Calculated properties

1. bare NiAl (110) substrate, surface Ni atom (bonded to 6 Al and 3 Ni, and to C of the adsorbate; 0.1 Å below the adsorbate-free surface's top heavy atom) beside intact adsorbed HCHO, areal coverage of 1.08 per square nanometer: r2SCAN ΔSCF on r2SCAN+rVV10 geometries (remark: its lab check passed, but had no case like this) binding energy E_b of the nickel 2p3/2 level with respect to the Fermi energy after calibration to one experimental line 853.04 eV, Ni 2p3/2 BE shift from the substrate signal 0.17 eV, initial-state component of the Ni 2p3/2 binding energy shift with respect to the substrate line 0.10 eV, core-hole screening contribution to the Ni 2p3/2 BE shift relative to the substrate signal 0.07 eV
2. clean NiSi(010) (Pnma setting, b the shortest axis), surface Ni atom (bonded to 4 Si, and to C of the adsorbate; level with the adsorbate-free surface's top heavy atom) beside reacted CF2 (split into CF (on Ni and Si) and F (on Si)), areal coverage of 0.89 per square nanometer: RPBE ΔSCF on r2SCAN+rVV10 geometries (remark: its lab check passed, but had no case like this; the thin slab distorts; the surface is metastable, as it has a lower form; its calibration, in a metal, may not carry over; other products may be lower) binding energy E_b of the nickel 2p3/2 level with respect to the Fermi energy after calibration to one experimental line 852.98 eV